Calculations on substitutional Hf on the Lu site in CuLuO2 (R-3m, rhombohedral) (1 in 7) with WC (remark: doubtful: it includes the strain energy of another functional's geometry) yield a ΔE_sub of 1.5 eV.
With PBEsol+DMFT, we obtain for the (110) surface of PtNi4 (I4/m) (4.0 Å film) a maximum long-time d-shell magnetic moment in the paramagnetic phase of 0.803 μ_B, a highest instantaneous on-site magnetic moment of the d electrons of 1.048 μ_B and a quasiparticle mass enhancement factor m*/m_b of 3.539.
With r²SCAN, we obtain for the (101) surface of Sr2BiF2 (I4/mmm) (3.9 Å film) a DOS within ~0.2 eV of E_F of 0.385 states/eV per atom.
Calculations on the (10-11) facet of Al2ZnLa4 (R-3m, rhombohedral) (4.5 Å film) with HSE yield a calculated E_gap of 0.0 eV.
With HSE, we obtain for the (100) surface of YIrSi3 (I4mm) (8.3 Å film) a calculated E_gap of 0.0 eV.
Calculations on Hf substituting for Y in YNiAl5 (P4/mmm) (1 in 4) with r²SCAN yield a DOS within ~0.4 eV of E_F of 0.297 states/eV per atom.
Calculations on the (1 0 1) facet of Cu3ScY2 (P4/mmm, tetragonal) (12.7 Å film) with SOGGA (remark: doubtful: it includes the strain energy of another functional's geometry) yield a surface energy of 1.6 J m-2.
With r²SCAN, we obtain for the (1 1 0) facet of BaZnO2 (barium zincate) (Pna2_1, orthorhombic) (9.6 Å film) a mean nearest-neighbour distance of 2.059 Å, a slab thickness d between the centres of the outermost atoms of 9.248 Å and a minimum distance between any two atoms of 1.869 Å.
Calculations on Al2CoIr (P4/mmm, tetragonal) with HSE yield a DOS within ~0.2 eV of E_F of 0.195 states/eV per atom, a spin polarization P close to the Fermi level of 22.91 % and a highest spin moment of any atom of 0.911 μ_B.
Calculations on substitutional O on the N site (next to 3 Mo and 3 W) in CrMo2WN4 (P-6m2, hexagonal) (1 in 16) with r²SCAN yield an a-axis lattice constant of 2.806 Å, a lattice constant c of 11.27 Å, a mean dopant-site bond length (CN = 6) of 2.238 Å and a ΔV/V (per-atom volumes) of 0.538 %.
Calculations on substitutional Sc on the Ba site in ZrHfSrBaO6 (P2_1, monoclinic) (1 in 4) with HSE yield a calculated widest band gap in the vicinity of the Fermi level of 4.572 eV, a calculated energy separation between the highest filled and lowest empty states of 0.661 eV, a total spin moment per cell of 1 μ_B and a highest spin moment of any atom of 0.431 μ_B.
Calculations on a neutral W vacancy in GaNi6W (P4/mmm, tetragonal) (32-atom cell) with GGA-PBEsol yield a DOS within ~0.4 eV of E_F of 0.765 states/eV per atom.
Calculations on the (1 0 0) facet of CuAg4 (P4/nmm, tetragonal) (7.1 Å film) with HSE12 yield a vacuum work function of 4.1 eV.
With r²SCAN, we obtain for substitutional Na on the Hg site in SnHgCu2S2Te2 (Fmm2, orthorhombic) (1 in 4) an a-axis lattice constant of 8.367 Å, a unit-cell parameter b of 8.374 Å, a lattice constant c of 11.71 Å, a mean dopant-site bond length (CN = 4) of 2.793 Å and a ΔV/V (per-atom volumes) of -0.005 %.
With PBEsol+SOC, we obtain for the (1 0 0) facet of AlFeMn (P4/nmm, tetragonal) (4.2 Å film) a DOS within ~0.2 eV of E_F of 0.948 states/eV per atom, a highest spin moment of any atom of 3.254 μ_B and a maximum on-site orbital magnetic moment (absolute value) of 0.084 μ_B.
Calculations on a two-dimensional (2D) nanosheet of CrLiBr4 (P2/m, monoclinic) (1 layer) with rVV10 yield an enthalpy of formation of -1.2 eV/atom.
With rMGGAC, we obtain for a neutral native Sb interstitial in ZrHfCSb (P6_3mc, hexagonal) (32-atom cell) a DOS within ~0.4 eV of E_F of 0.396 states/eV per atom.
Calculations on substitutional Mn on the Ti site (site 1 of 4) in Ti8CN4 (P-4m2, tetragonal) (1 in 16) with r²SCAN yield a DOS within ~0.4 eV of E_F of 0.522 states/eV per atom, a spin polarization P close to the Fermi level of 3.23 %, a total spin moment per cell of 3.228 μ_B and a highest spin moment of any atom of 3.204 μ_B.
Calculations on Ba2SiO4 (barium orthosilicate) (P2_1/m, monoclinic) with DFT-LDA (remark: doubtful: it includes the strain energy of another functional's geometry) yield an enthalpy of formation of -3.3 eV/atom. Measurements on Ba2SiO4 (Pnma) find a formation enthalpy of -2287.8 kJ/mol (298 K).
Calculations on a neutral Al vacancy (next to 4 As) in In3Al3P2As4 (C222) (24-atom cell, from the pure elements) with GGA-PBEsol yield an energy of formation of 3.7 eV.
Calculations on TiZrAs (I4/mmm, tetragonal) with HISS yield a calculated E_gap of 0.0 eV.
Calculations on a (100) film of Ca2Au2Zn (about 11 Å thick (on the ordered crystal's own axes)) with r²SCAN yield a vacuum work function of 2.8 eV.
Calculations on AlInAu3 (P2_1/m, monoclinic) with GGA-PBEsol yield a frequency of the lowest Γ-point optical mode (negative values denote imaginary frequencies) of 27.52 1/cm.
With GGA-PBEsol, we obtain for ZnNiCaSr (R3m, rhombohedral) a frequency of the lowest Γ-point optical mode (negative values denote imaginary frequencies) of 84.16 1/cm.